Simulation summary

* LaCoN₃ (lanthanum cobalt nitride) (space group P1̄), (100) surface, film thickness 4.0 Å: HISS+SOC ionization energy 4.3 eV
* LaScO3 (space group P21/m), (001) surface, 19.2 Å film: LDA ionization energy 5.6 eV
* Zr₂N₂O (space group I4/mmm), (101) surface, film thickness 11.3 Å: HISS ionization energy 5.9 eV
* ZnBr₂ (zinc bromide), neutral zinc-on-bromine antisite (Zn(Br)) in a sheet, supercell of 36 atoms: HSE06 (remark: doubtful) ionization energy 5.5 eV
* CsSnS₃ (cesium tin sulfide) (space group P1̄), (110) surface, film thickness 14.4 Å: HISS ionization energy 6.3 eV
* ordered MoS₁.₅Te₀.₅ (space group P2/m), nanosheet, thickness of 2 layers: r²SCAN+D3(BJ) ionization energy 4.5 eV
* VNbO₄ (vanadium niobium oxide) (space group P4̄2₁m), (100) surface, film thickness 7.0 Å: vdW-DF ionization energy 5.2 eV
* CuBiO₃ (copper bismuth oxide), (001) slab, ~13 Å thick, indexed on the ordered crystal's axes, outermost Bi replaced by As: PBEsol ionization energy 6.3 eV